Crystal  Case  Functional  Remark  Electronic energy of the third intermediate relative to the separated reactants (adduct) [kJ/mol]  Electronic energy of the fourth transition state relative to the separated reactants (H transfer) [kJ/mol]  Electronic energy of the fourth intermediate relative to the separated reactants (adduct) [kJ/mol]  Electronic energy of the fifth transition state relative to the separated reactants (Ge-O breaks) [kJ/mol]  Electronic energy of the product complex relative to the separated reactants [kJ/mol]
aqueous-phase Ge-O bond scission by H3PO4 in the SiGe oxide model cluster Ge(OH)F2-OSiH3  associative pathway, 3 additional explicit waters, etchant concentration 1 mol/L  ωB97M-V/SMD//B3LYP-D4  this method missed its lab check  -84.3  -68.7  -72.3  -55.2  -70.9